{"compound": "GaBP2", "space_group": "R3m", "method": "PBE+D3(BJ)", "lowest zone-centre optic mode frequency (negative when imaginary) [1/cm]": 124.3}